Calculated properties

formula & symmetry & method & remark & result \\
\hline
NaZnPO$_4$ & P2$_1$/c & r²SCAN + spin-orbit coupling & - & spin splitting of the valence band 0.00 meV; VB spin-splitting coefficient α 0.00 eV Å; conduction-band spin splitting Δ$_c$ 0.00 meV; conduction-band spin-splitting coefficient α 0.00 eV Å \\
Cs₂RuCl₆ (cesium hexachlororuthenate(IV)) & Fm3̄m, No. 225 & r²SCAN+rVV10 & - & largest local spin moment inside an integration sphere 1.35 μ_B \\
Sn(OH)Br & C2/m & r²SCAN+rVV10 & - & principal EFG component V$_{zz}$ at the Sn site -15.6 ×10²¹ V/m²; EFG asymmetry parameter η at the Sn site 0.22; principal EFG component V$_{zz}$ at the O site 9.87 ×10²¹ V/m²; EFG asymmetry parameter η at the O site 0.29; absolute value of the nuclear quadrupole coupling constant of oxygen 6.11 MHz; frequency of the uppermost O NQR line 1.80 MHz \\
KCrSnS4 & Pm & r2SCAN meta-GGA & - & density of states effective mass for electrons 0.96 m_0; effective DOS N$_c$ (T = 300 K) 2.3e+19 per cm³; splitting between the lowest CB and the next like-spin CB 0.00 eV; hole effective mass 1.3 m_0; hole DOS mass m$_{dh}$ 3.3 m_0; N$_V$ (300 K) 1.5e+20 per cm³ \\
Au$_4$In$_3$Ga$_4$ & Immm & r2SCAN meta-GGA & - & bare conduction-electron plasma energy E$_p$ 6.37 eV; smallest eigenvalue of the unscreened plasma frequency tensor 5.46 eV; position of the lowest plasmon resonance 10.57 eV; −Re(ε)/Im(ε) at a wavelength of 633 nm 1.1; percentage of solar radiation absorbed by an opaque slab 20 %; visible transmittance T$_{vis}$ at a film thickness of 10 nm 16 % \\
ZnCoGeO$_4$ & P4$_1$22 & r²SCAN+U & - & CBM effective mass 0.33 m_0 \\
C$_4$H$_8$MgN$_2$O$_8$S & P$\bar{1}$ & r²SCAN+rVV10 shifted to the HSE06 gap & - & refractive index at 589 nm in a direction 40° from the b axis 1.55; a-axis refractive index at 589 nm 1.70; index of refraction at 589 nm for light polarized 14° from the c-axis 1.82 \\
NaMgCrF$_6$ & P$\bar{3}$1c & r²SCAN+U & - & Cr 3d electron count per atom (filled states) 3.9; normalized first moment of the occupied Cr 3d projected density of states about the VBM -1.95 eV; F 2p electron count per atom (filled states) 5.7; normalized first moment of the occupied F 2p projected density of states about the VBM -3.55 eV \\
AcPtPuO$_6$ & P$\bar{3}$1c & r2SCAN meta-GGA & - & enthalpy of formation -2.45 eV/atom \\
ScMn$_2$Al$_{10}$ & Cmcm & r2SCAN meta-GGA & - & enthalpy of formation -0.26 eV/atom \\
Zr$_3$Ir$_2$Zn & Pmma & r2SCAN meta-GGA & - & Zr 4d partial density of states at the Fermi level per eV per Zr atom 0.49; Ir 5d partial density of states at the Fermi level per eV per Ir atom 0.19; Zn 3d partial density of states at the Fermi level per eV per Zn atom 0.008 \\
Li3CeNp2S6 & C2/m & r2SCAN meta-GGA & - & magnetisation μ$_{0M}$ 0.40 T \\
Sr$_3$Pd$_6$Ga$_2$ & Im$\bar{3}$m & r2SCAN meta-GGA & - & shortest Pd–Ga distance 2.61 Å; shortest Sr–Pd distance 3.12 Å \\
PrPmO2(O2) & Cm & HSE06 hybrid DFT & 4f levels left out & computed electronic band gap 5.25 eV \\
Sr2PuO4 & Pbam & r2SCAN meta-GGA & - & volume per atom 16.1 Å^3/atom \\
ScPdGa$_5$ & P4/mmm & r2SCAN meta-GGA & - & volume per atom 17.2 Å^3/atom \\